Computed values

| Crystal | Symmetry | Case | Theory | Result | expt. |
|---|---|---|---|---|---|
| Nb2VO4 | Cm | double counting: following, bands: r2scan, kelvin: 600, wavelength: 633 | r2SCAN+DMFT at 600 K with no U on the anions | paramagnetic band gap in the DMFT optical calculation 1.4 eV; DMFT-calculated reflectivity R at λ = 633 nm 32 %; α(633 nm) from DMFT 12.6 per μm; threshold energy hν for an absorption coefficient of 5 per μm (insulator, DMFT) 1.6 eV; solar absorptance αs of the 200 nm insulating film (DMFT) 57 % | - |
| NiPtO₃ | R3̄ | double counting: following, bands: r2scan, kelvin: 600, wavelength: 633 | r2SCAN+DMFT at 600 K with no U on the anions | paramagnetic band gap in the DMFT optical calculation 2.0 eV; DMFT-calculated reflectivity R at λ = 633 nm 27 %; α(633 nm) from DMFT 0.0 per μm; threshold energy hν for an absorption coefficient of 5 per μm (insulator, DMFT) 2.2 eV; share of incident solar energy absorbed by a 200 nm thin film in DMFT 29 % | - |
| FeVO₄ | C2/m | double counting: following, bands: pbesol, kelvin: 600, wavelength: 633 | PBEsol+DMFT at 600 K with no U on the anions | paramagnetic band gap in the DMFT optical calculation 1.1 eV; DMFT-calculated reflectivity R at λ = 633 nm 23 %; α(633 nm) from DMFT 7.3 per μm; threshold energy hν for an absorption coefficient of 5 per μm (insulator, DMFT) 1.8 eV; share of incident solar energy absorbed by a 200 nm thin film in DMFT 55 % | FeVO4 (phase I, P-1): band gap = 2.1 eV |
| VO | Pmmn | double counting: following, bands: r2scan, kelvin: 600, wavelength: 633 | r2SCAN+DMFT at 600 K with no U on the anions | paramagnetic band gap in the DMFT optical calculation 2.0 eV; solar absorptance αs of the 200 nm insulating film (DMFT) 25 % | - |
| Nb3V3O8 | P21/m | double counting: following, bands: r2scan, kelvin: 600, wavelength: 633 | r2SCAN+DMFT at 600 K with no U on the anions | paramagnetic band gap in the DMFT optical calculation 1.2 eV; DMFT-calculated reflectivity R at λ = 633 nm 34 %; α(633 nm) from DMFT 24.9 per μm; threshold energy hν for an absorption coefficient of 5 per μm (insulator, DMFT) 1.3 eV; solar absorptance αs of the 200 nm insulating film (DMFT) 70 % | - |
| MnVO₄ | P1̄ | double counting: following, bands: pbesol, kelvin: 600, wavelength: 633 | PBEsol+DMFT at 600 K with no U on the anions | paramagnetic band gap in the DMFT optical calculation 0.8 eV; DMFT-calculated reflectivity R at λ = 633 nm 29 %; α(633 nm) from DMFT 13.7 per μm; threshold energy hν for an absorption coefficient of 5 per μm (insulator, DMFT) 1.6 eV; solar absorptance αs of the 200 nm insulating film (DMFT) 66 % | - |